DFT results

Task: estimate the HSE06 result for a neutral F vacancy (V<sub>F</sub>) in potassium tetrafluoropalladate(II) (K<sub>2</sub>PdF<sub>4</sub>) (#123) (simulation box of 28 atoms).
Answer: calculated HOMO-LUMO gap 2.863 eV, total spin moment per cell 1 Bohr magnetons and largest local spin magnetic moment μ<sub>spin</sub> 0.638 Bohr magnetons

Q: What does WC give for a neutral Lu self-interstitial (Lu<sub>i</sub>) in Lu<sub>2</sub>ZnO<sub>4</sub> (#12) (simulation box of 28 atoms)?
A: The calculated HOMO-LUMO gap is 0.095 eV.